## AgF2 in Immm, +3% biaxial strain in the (010) plane
r2SCAN+D3(BJ) results
near-Fermi-level density of states (DOS, window half-width ≈ 0.2 eV): 0.530 states/eV per atom
mean Fermi velocity ⟨v_F⟩: 2.259 10⁵ m/s
total energy per atom referenced to zero strain: 9.524 meV/atom
mean biaxial stress (tension positive): 3.713 GPa

## W5Rh in P4/mmm
SevenNet-0 (machine-learned potential) results
frequency of the lowest Γ-point optical mode (negative values denote imaginary frequencies): 62.75 cm^-1

## AgSe2Y in #12
DFT (PBEsol) results
compression modulus: 47 GPa

## Nb3W2 in I4/mmm
HSE06 hybrid DFT results
compression modulus: 233 GPa